Computed values

- monoclinic Sc4Ga2Ge3O15 in Cc: r²SCAN (remark: doubtful) hole mass (harmonic mean over directions) 3.508 m_e
- CoNi4Si10 in C2/m, Ge substituting for Si (site 1 of 5), 1 in 30: HSE06 substitution energy 0.56 eV
- hexagonal LiTaO2 in P6_3/mmc, (11-20) surface, thickness t = 7.2 Å: LDA electron affinity 2.89 eV
- orthorhombic BeZnSe2 in Pna2_1, chlorine-for-selenium substitution (site 1 of 2), substituted fraction x = 1/16: GW (G0W0 from r2SCAN) calculated widest gap near the Fermi level 1.578 eV, calculated gap between filled and empty levels 0.936 eV
- hexagonal Cu3Ge in P6_3/mmc, silver-for-copper substitution, substituted fraction x = 1/18: LDA density of states within about 0.4 eV of the Fermi level 0.270 states/eV per atom
- α-PbO2-type SnO2, silver-for-tin substitution, substituted fraction x = 1/8: BLYP (remark: doubtful: it includes the strain energy of another functional's geometry) substitution energy 5.95 eV
- CeSi2 in I41/amd, (110) surface, 5.7 Å film: r²SCAN (remark: doubtful: the average over energy may be far from the value at the Fermi level itself, and can even change the other way) density of states within about 0.2 eV of the Fermi level 1.948 states/eV per atom
- C49 ZrSi2, iron-for-silicon substitution (next to 2 Si and 6 Zr), substituted fraction x = 1/36: AM05 density of states within about 0.4 eV of the Fermi level 0.271 states/eV per atom, spin polarisation near the Fermi level -7.21 %, net spin moment of the cell 3.109 μB, largest spin moment on one atom 2.464 μB
- rhombohedral RbLi2YCl6 in R-3, neutral lithium vacancy, supercell size: 40 atoms: r²SCAN net spin moment of the cell 0.999 μB, largest spin moment on one atom 0.083 μB
- tetragonal Zr4NiZn3 in P4/mmm, (110) surface, thickness t = 11.5 Å: HSE06 work function 4.10 eV
- monoclinic ordered Cd0.2Zn0.8Te in Cm, neutral native tellurium interstitial, supercell size: 30 atoms: DD-r2SCANH calculated widest gap near the Fermi level 1.855 eV, calculated gap between filled and empty levels 1.855 eV
- Heusler HfCo2Al, neutral cobalt vacancy, supercell size: 32 atoms: r²SCAN (remark: doubtful) density of states within about 0.4 eV of the Fermi level 0.374 states/eV per atom, spin polarisation near the Fermi level 46.69 %, net spin moment of the cell 5.657 μB, largest spin moment on one atom 1.096 μB
- orthorhombic V6CrOsRu4 in Immm: r²SCAN density of states within about 0.4 eV of the Fermi level 1.080 states/eV per atom, shear modulus (Hill average) 115.1 GPa, Young's modulus (Hill average) 303.0 GPa, energy of mixing from V6CrRu5 and V6CrOs5 in the Immm structure -4.079 meV/atom, Poisson's ratio (Hill average) 0.316, longitudinal speed of sound in a polycrystal 6.536 km/s
- trigonal BeZn2Te3 in P3m1, (11-20) surface, thickness t = 6.3 Å: PBEsol surface energy 0.37 J/m2
- rhombohedral InAl3P3Sb in R3m, (11-20) surface, thickness t = 8.1 Å: r²SCAN ionization energy 5.38 eV
- hexagonal La3CuSiS7 in P6_3, tellurium-for-sulfur substitution (site 2 of 3), substituted fraction x = 1/14: r2SCAN0 calculated widest gap near the Fermi level 3.374 eV, calculated gap between filled and empty levels 3.374 eV